Computed values

With PBEsol, we obtain for AgNbHf (space group P4/nmm, tetragonal) a wavenumber of the lowest-lying optical phonon at the Brillouin zone centre (negative if imaginary) of 69.24 1/cm.

Calculations on AuCs5As2 (space group R-3m, rhombohedral) with PET-OMat-S (machine-learned potential) yield a wavenumber of the lowest-lying optical phonon at the Brillouin zone centre (negative if imaginary) of 27.49 1/cm.

Calculations on InAgPdRh (space group F-43m, cubic) with MACE-MPA-0 (machine-learned potential) yield a wavenumber of the lowest-lying optical phonon at the Brillouin zone centre (negative if imaginary) of 120.7 1/cm.

Calculations on Cs2TlMnCl6 (space group Fm-3m) with SevenNet-l3i5 (machine-learned potential) yield a wavenumber of the lowest-lying optical phonon at the Brillouin zone centre (negative if imaginary) of 15.11 1/cm.

With MACE-MPA-0 (machine-learned potential), we obtain for Al4Cu3Co (space group P4/mmm, tetragonal) a wavenumber of the lowest-lying optical phonon at the Brillouin zone centre (negative if imaginary) of 88.96 1/cm.

Calculations on GaNi2V (space group I4/mmm, tetragonal) with PBEsol yield a wavenumber of the lowest-lying optical phonon at the Brillouin zone centre (negative if imaginary) of 139.0 1/cm.

Calculations on Ti3TaCoAl5 (space group P4mm) with EAM (force field) (remark: doubtful: it relaxed to a cell whose proportions differ from the given one's by over 8%) yield a wavenumber of the lowest-lying optical phonon at the Brillouin zone centre (negative if imaginary) of 32.58 1/cm.

Calculations on SrCaAu2Sn2 (space group P-3m1) with PET-OMat-S (machine-learned potential) yield a wavenumber of the lowest-lying optical phonon at the Brillouin zone centre (negative if imaginary) of 27.68 1/cm.

With PBEsol, we obtain for AlYSi2 (space group P-3m1, trigonal) a wavenumber of the lowest-lying optical phonon at the Brillouin zone centre (negative if imaginary) of 98.13 1/cm.

Calculations on Fe5Ga (space group C2/m) with PBEsol yield a wavenumber of the lowest-lying optical phonon at the Brillouin zone centre (negative if imaginary) of 135.8 1/cm.

Calculations on CoRh2Mo (space group I4/mmm, tetragonal) with PBEsol yield a wavenumber of the lowest-lying optical phonon at the Brillouin zone centre (negative if imaginary) of 149.4 1/cm.

With PET-OMat-S (machine-learned potential), we obtain for Ni3CaSr (space group P3m1, trigonal) a wavenumber of the lowest-lying optical phonon at the Brillouin zone centre (negative if imaginary) of 64.14 1/cm.